compound	symmetry	system	functional	linear thermal expansion coefficient at room temperature from molecular dynamics with a universal interatomic potential [×10⁻⁶ K⁻¹]
Ruddlesden-Popper Sr3Fe2O6	-	temperature: 1600	PET-OMat, by classical dynamics at 300 K	15.9
Zr2O(PO4)2	C2/m	temperature: 1200	PET-MAD, by classical dynamics at 300 K	2.1
TlTaWO6	Ima2	temperature: 1200	PET-MAD, by classical dynamics at 300 K	4.2
LaPO4	P6_222	temperature: 1200	PET-MAD, by classical dynamics at 300 K	5.1
NaLiTa2O6	Immm	temperature: 800	PET-MAD, by classical dynamics at 300 K	15.7